monoclinic HfO<sub>2</sub>, complex of an interstitial copper atom and yttrium at the hafnium position, charge +1, spin 1/2, about C1 symmetry, nucleus: O with 1 Cu at 1.92 Å and 3 Hf at 2.14 to 2.21 Å, 1.92 Å from the atom with the most spin
functional: PBEsol on HSE06 geometries
isotropic hyperfine interaction with the oxygen-17 nucleus: -34.5 MHz
¹⁷O dipolar hyperfine coupling T (A∥ = a<sub>iso</sub> + 2T): -18.8 MHz
oxygen-17 quadrupole coupling constant (QCC): -3.58 MHz
spin density integrated over the atom's Voronoi cell: 0.113 electrons

monoclinic ZrO<sub>2</sub> (P2<sub>1</sub>/c), complex of lanthanum at the zirconium position and gallium at the zirconium position, charge -1, spin 1/2, about C1 symmetry, nucleus: O with 1 Ga at 1.93 Å, 1 O at 2.12 Å, 1 Zr at 2.13 Å and 1 La at 2.48 Å, 2.12 Å from the atom with the most spin
functional: r2SCAN on HSE06 geometries
remark: this charge is never the stable one; in a test radical the isotropic part was over 25% off the all-electron value
isotropic hyperfine interaction with the oxygen-17 nucleus: -87.2 MHz
¹⁷O dipolar hyperfine coupling T (A∥ = a<sub>iso</sub> + 2T): -73.6 MHz

low quartz (SiO<sub>2</sub>), complex of zirconium at the silicon position and gallium at the silicon position, charge 0, spin 1/2, about C1 symmetry, nucleus: O with 1 Ga at 1.93 Å and 1 Zr at 2.05 Å, with the most spin
functional: DD-PBE0 on HSE06 geometries
remark: HSE06, which gave the structure, may spread the hole too far
isotropic hyperfine interaction with the oxygen-17 nucleus: -52.2 MHz
¹⁷O dipolar hyperfine coupling T (A∥ = a<sub>iso</sub> + 2T): -130 MHz
oxygen-17 quadrupole coupling constant (QCC): -15.3 MHz
spin density integrated over the atom's Voronoi cell: 0.896 electrons

sapphire (Al<sub>2</sub>O<sub>3</sub>), complex of magnesium at the aluminum position and fluorine at the oxygen position, charge +1, spin 1/2, about C1 symmetry, nucleus: O with 4 Al at 1.86 to 2.01 Å, 2.62 Å from the atom with the most spin
functional: r2SCAN on HSE06 geometries
remark: HSE06, which gave the structure, may spread the hole too far; in a test radical the isotropic part was over 25% off the all-electron value
isotropic hyperfine interaction with the oxygen-17 nucleus: -3.21 MHz
¹⁷O dipolar hyperfine coupling T (A∥ = a<sub>iso</sub> + 2T): -6.94 MHz

argutite (GeO<sub>2</sub>), vanadium at the germanium position, charge 0, spin 1/2, about D2h symmetry, nucleus: O with 3 Ge at 1.87 to 1.92 Å, 3.45 Å from the atom with the most spin, mean of 4 alike
functional: r2SCAN on HSE06 geometries
remark: in a test radical the isotropic part was over 25% off the all-electron value
isotropic hyperfine interaction with the oxygen-17 nucleus: -3.00 MHz
¹⁷O dipolar hyperfine coupling T (A∥ = a<sub>iso</sub> + 2T): -0.56 MHz

Hf1 O4 Zr1 (Pc), complex of an interstitial hydrogen atom and tungsten at the hafnium position, polar orthorhombic phase, Hf and Zr in alternate (001) planes, charge -2, spin 1/2, about C1 symmetry, nucleus: O with 2 Zr at 2.03 to 2.15 Å and 1 Hf at 2.12 Å, 3.25 Å from the atom with the most spin
functional: HSE06 hybrid DFT
isotropic hyperfine interaction with the oxygen-17 nucleus: -6.35 MHz
¹⁷O dipolar hyperfine coupling T (A∥ = a<sub>iso</sub> + 2T): -1.52 MHz
oxygen-17 quadrupole coupling constant (QCC): 1.85 MHz
η<sub>Q</sub>: 0.59
spin density integrated over the atom's Voronoi cell: 0.014 electrons
site-projected net spin of s character (PAW sphere): 0.001 electrons

monoclinic Ga<sub>2</sub>O<sub>3</sub>, complex of lithium at the gallium position and iron at the gallium position, charge -1, spin 2, on the Ga site with 4 O at a mean 1.84 Å and the Ga site with 6 O at a mean 2.00 Å, about C1 symmetry, nucleus: O with 1 Fe at 1.70 Å, 1 Ga at 2.03 Å and 1 Li at 2.09 Å, 1.7 Å from the atom with the most spin
functional: PBEsol on HSE06 geometries
isotropic hyperfine interaction with the oxygen-17 nucleus: -4.95 MHz
¹⁷O dipolar hyperfine coupling T (A∥ = a<sub>iso</sub> + 2T): 9.18 MHz
oxygen-17 quadrupole coupling constant (QCC): -4.26 MHz
spin density integrated over the atom's Voronoi cell: 0.301 electrons

MgO (Fm-3m), Li on Mg's site next to Sc on Mg's site, charge +1, spin 1/2, about Cs symmetry, nucleus: O with 1 Sc at 2.06 Å, 4 Mg at 2.09 to 2.14 Å and 1 Li at 2.22 Å, 3.01 Å from the atom with the most spin, mean of 2 alike
functional: PBEsol on HSE06 geometries
remark: HSE06, which gave the structure, may spread the hole too far
isotropic hyperfine interaction with the oxygen-17 nucleus: -0.30 MHz
¹⁷O dipolar hyperfine coupling T (A∥ = a<sub>iso</sub> + 2T): -3.01 MHz
oxygen-17 quadrupole coupling constant (QCC): -0.84 MHz
spin density integrated over the atom's Voronoi cell: 0.018 electrons